Computed values

When Cl adsorbed on clean Ag(111), coverage 13.9 nm⁻² (0.86 nm² supercell) is calculated with r2SCAN+rVV10 (remark: a rebuilt layer, which a real surface needn't reach; from a provisional projection), the arithmetic mean of the Cl-Ag ICOHP over added Cl atoms bonded to 3 Ag is -1.18 eV and the ⟨ICOBI⟩(Cl–Ag), added Cl, CN_Ag = 3 is 0.21. When Cu at the coincidence interface of Ru(0001) with O-terminated α-quartz SiO2(0001) (substituting on the most compressed Ru site, one solute atom per 0.82 nm², matched at 13:4 surface cells, rotated by 13.9°, SiO2 strained by -0.9% and -0.9%) is calculated with r²SCAN (remark: not checked against measurements; an idealized interface, with no sites tried inside the SiO2), the segregation energy relative to a substitutional site in bulk Ru (negative = favorable segregation) is -0.35 eV.